compound, case, functional, remark, d(B–O) between the attacked and leaving atoms [angstrom], B–H attack distance (target atom to the attacking atom of the molecule) [angstrom], distance between the attacking H of the molecule and the transferred H [angstrom], leaving O–transferred H separation [angstrom]
"BSG (Si30B8O72, B:Si = 4:15)", "reaction B-O + H2 → B-H + H-O of one molecule with one B-O bond, at one 1.36 Å bond picked as typical, with the attacked B bonded to 3 O, and the leaving O to 1 B and 1 Si at an angle of 149° to the bond, in the product", r2SCAN+rVV10, the glass is a bond-switching model, 2.28, 1.20, 2.66, 0.97